{"compound": "RbCO2N4", "space_group": "C2/c", "method": "G0W0 with spin-orbit coupling", "calculated bandgap energy [eV]": 4.2}